| crystal | symmetry | case | theory | remark | result |
|---|---|---|---|---|---|
| monoclinic RbKCu4Cl4I2 | Pm | under biaxial strain of +4.5% in the (100) plane | HSE06 hybrid DFT | - | volume per atom 29 A^3/atom |
| CS2 | P42/mnm | at 1.5 GPa | HSE06+D3(BJ) | - | calculated energy band gap 3.3 eV |
| monoclinic YIrAgAl5 | C2/m | uniaxial [010] strain of -2% | DFT (PBEsol) | - | volume per atom 18 A^3/atom |
| tetragonal Au4Ag4Ge | I4/mmm | - | r2SCAN+SOC | doubtful: it includes the strain energy of another functional's geometry | formation enthalpy 0.0 eV/atom |
| orthorhombic Mo4CoPt2Ni | Amm2 | - | r2SCAN meta-GGA | - | volume per atom 14 A^3/atom |
| tetragonal Cd2GeSe4 | I-42m | - | MACE-MPA-0 (machine-learned potential) | - | VRH shear modulus G 11.63 GPa; VRH Young's modulus 30.22 GPa; energy relative to the Aem2 phase -61.29 meV atom⁻¹; ν_VRH 0.299; speed of sound (longitudinal, polycrystalline) 2.890 km s⁻¹; speed of sound (shear waves, polycrystal) 1.548 km s⁻¹ |
| tetragonal CuO | P4/nmm | - | rev-vdW-DF2 | - | DOS within ~0.2 eV of EF 0.497 states/eV per atom; mean magnitude of the group velocity on the Fermi surface 4.800 10⁵ m/s; energy relative to the Cmce phase 36.49 meV atom⁻¹ |
| triclinic Mg3ZnHg2S4Se2 | P1 | - | r2SCAN-L | - | effective mass of electrons 0.21 m_0 |
| trigonal Ti3Si5C8 | P3m1 | under biaxial strain of +2% in the (11-20) plane | AM05 | - | calculated Eg^dir 0.632 eV |
| hexagonal Na3Ba3Sb2Bi | P-62m | - | rVV10+U+SOC | - | harmonic mean of the directional hole effective masses 0.176 m_0 |
| tetragonal ordered PbS0.25Te0.75 | P4/mmm | uniaxial [001] strain of +2% | HSE06 hybrid DFT | - | volume per atom 33 A^3/atom |
| Ta2NbMo3 | R-3m | on the lattice of Hf2NbMo3 | mBEEF | - | calculated energy band gap 0.0 eV |
| monoclinic Cd4Cu2S5O | C2/m | at a pressure of 7.5 GPa | HSE06 hybrid DFT | - | DOS within ~0.4 eV of EF 0.111 states/eV per atom |
| tetragonal Lu4ScTl5 | P4/mmm | - | r2SCAN meta-GGA | - | volume per atom 25 A^3/atom |
| orthorhombic Ni3GeSi2 | Pmm2 | sheared by +2.25% between the [001] and [100] axes | DFT-LDA | - | calculated energy band gap 0.0 eV |
| Hf2GaN | P63/mmc | - | DFT (PBEsol) | - | formation enthalpy -1.2 eV/atom |